First-principles data

Formula & Space group & Case & Functional & Result \\
\hline
ordered K0.5Na0.5AlBiSb3 & Pmn21 & temperature: 600, bands: hse06, carriers: electrons, doping: 19 & AMSET without the carriers' screening of phonons (r2SCAN's bands fitted to HSE06's, with spin-orbit coupling) & Fröhlich scattering fraction for electrons in the impurity-free crystal at 600 K 81 %; Fröhlich scattering rate for electrons in the pristine material at 600 K 55.2 per ps; electron conductivity σn at 600 K (10¹⁹ electrons/cm³, AMSET) 86 S/cm; AMSET-predicted Seebeck coefficient α at 600 K for 10¹⁹ cm⁻³ electron doping -370 uV/K \\
BaCu2GeSe4 & P3121 & - & AMSET without the carriers' screening of phonons (r2SCAN's bands fitted to HSE06's, with spin-orbit coupling) & Fröhlich scattering fraction for electrons in the impurity-free crystal at 600 K 91 %; thermoelectric power factor (PF) anisotropy ratio, best/worst axis, with electron doping optimised for the best axis (AMSET, T = 600 K) 1.4; n-type PF_max at 600 K (AMSET, best axis) 11.7 μW/(cm K²); electron conductivity σn at 600 K (10¹⁹ electrons/cm³, AMSET) 42 S/cm; electron mobility at n = 10¹⁹ cm⁻³ and 600 K (AMSET) 26 cm²/Vs \\